Calculated properties

crystal  symmetry  theory  remark  result
LiMnCrO₄  P3₁21, #152  r2SCAN+U  -  shear modulus 79 GPa; Young's modulus 201 GPa
orthorhombic BeSiN₂ (110) surface  -  r2SCAN meta-GGA  -  surface energy 2.4 J/m2
Rb₃NiO₂  P4₁2₁2, #92  r2SCAN meta-GGA  the magnetic order is undecided  net magnetic moment 0.2 μB/atom
CoSnNbO₆  P321, #150  PET-MAD, harmonic, on a structure that the potential relaxed and DFT didn't  -  lowest optical phonon at Γ (negative if imaginary) by a learned potential 100 cm⁻¹; highest phonon at Γ without the LO shift by a learned potential 765 cm⁻¹; lowest phonon among the waves that double the cell (negative if imaginary) by a learned potential 76 cm⁻¹; most imaginary phonon (negative, or 0 if there is none) by a learned potential 0 cm⁻¹; top of the phonon spectrum by a learned potential 786 cm⁻¹; mean phonon frequency by a learned potential 392 cm⁻¹
HgAs₂ (101) surface  P4₁2₁2, #92  r2SCAN meta-GGA  -  surface energy 0.3 J/m2
Ni₂Sc₂O₅  Cmcm, #63  r2SCAN+U  -  volume 10 Å³/atom
Sc₂SbSe  Pmmn, #59  r2SCAN meta-GGA  -  density 5.16 g/cm³; energy above competing phases 33 meV/atom; cohesive energy 4.74 eV/atom; states at Fermi level 0.44 per eV per atom
Rb₂SnO₃ (100) surface  Cmcm, #63  r2SCAN meta-GGA  -  surface energy 0.4 J/m2
Mn₂Co₄B₃  Pmma, #51  r2SCAN meta-GGA  -  net magnetic moment 1.3 μB/atom
CuSc₂O₄  P1̄, #2  r2SCAN meta-GGA  -  formation energy -2.9 eV/atom
Lu₂Ta₃ReRu₈OsSn₅ (010) surface  Pmm2, #25  r2SCAN meta-GGA  -  surface energy 1.8 J/m2
Zn₂Fe₆S₁₁  C2, #5  HSE06 hybrid DFT  -  computed band gap 2.0 eV
TiO(OH)  Pnma  r2SCAN+U  -  bulk modulus 108 GPa
Fe₇V₃O₁₆  Cm, #8  r2SCAN+U  -  net magnetic moment 0.8 μB/atom
Sc₃TiMnP₅  P3m1, #156  r2SCAN+rVV10  -  volume 18 Å³/atom
NiFeAl₂S₅  R3m, #160  r2SCAN+rVV10  -  formation energy -0.9 eV/atom
CoMnGaCrN₄  P3m1, #156  r2SCAN meta-GGA  the magnetic order is undecided  largest atomic moment 3.51 μB; magnetisation 0.58 T; size of the spin polarisation at Fermi level 51 %; lead of parallel spins over the best other order -71 meV per magnetic atom
Hf₃TiN (111̄) surface  C2/m, #12  r2SCAN meta-GGA  -  work function 4.3 eV
ScZr₂NbFe₈  P4̄m2, #115  r2SCAN+rVV10  -  largest atomic moment 2.48 μB; magnetisation 0.98 T; size of the spin polarisation at Fermi level 15 %
BaCrSb  P4/nmm, #129  r2SCAN+rVV10  -  density 5.73 g/cm³; energy above competing phases 110 meV/atom; cohesive energy 3.63 eV/atom
RaAu2S2  I41/amd  r2SCAN meta-GGA  -  formation energy -1.1 eV/atom
NaAgXeO₂  P1̄, #2  r2SCAN meta-GGA  -  volume 23 Å³/atom
NaV(PO4)F  Pna21  r2SCAN+U  -  formation energy -2.7 eV/atom
WFeBi₂  Cm, #8  r2SCAN+rVV10  -  volume 25 Å³/atom